First-principles data

Compound; Space group; Case; Theory; Electron effective mass m* [m_e]
Hf₃Si₅C₈; P3m1, no. 156; -; GGA-PBEsol; 0.93
In5AlAs2P4; P1; -0.5% biaxial strain in the (010) plane; r²SCAN; 0.09
Mg₃ZnSeS₂Te; C2, no. 5; -; MS-PBEl; 0.25
AlN; Fm-3m; -3% uniaxial strain along [110], other dimensions held; rSCAN; 0.37